crystal  symmetry  case  theory  remark  result
Sc₃RhGaAl₂Sn₂  No. 38  (010) face, 6.0 Å slab  r2SCAN  -  mean distance to the nearest neighbour 2.688 Å; distance between the film's outermost nuclei 4.503 Å; shortest distance between two atoms 2.592 Å
UAu2Al2  Cmme  Lu substituting for U, 1 in 6  PBEsol  not the ground state  substitution energy -1.92 eV
Ir₂InGa  No. 123  (110) face, 10.5 Å slab  HSE06  doubtful: it includes the strain energy of another functional's geometry  surface energy 1.77 J/m2
SrCu  -  slab model of the (112̄0) surface, slab thickness of about 8 Å  PBEsol  -  lattice constant a 7.374 Å; lattice constant b 8.013 Å; mean distance to the nearest neighbour 2.722 Å; height between the outermost atoms 6.290 Å
Ta₂RuCo₅  No. 65  Ni(Ru), site fraction 1/4  r²SCAN+rVV10  -  substitution energy -0.29 eV
Cu₃AsS₂Se₂  No. 42  P(As), site fraction 1/4  SG4  -  density of states within about 0.4 eV of the Fermi level 0.286 states/eV per atom
Mo₃Co  No. 223  -  PBEsol+DMFT  -  largest lasting moment of a d shell in the paramagnet 0.489 μB; largest instantaneous moment of a d shell 1.761 μB
Sc3Hf4Zr4  P-1  -  SG4  -  density of states within about 0.4 eV of the Fermi level 1.422 states/eV per atom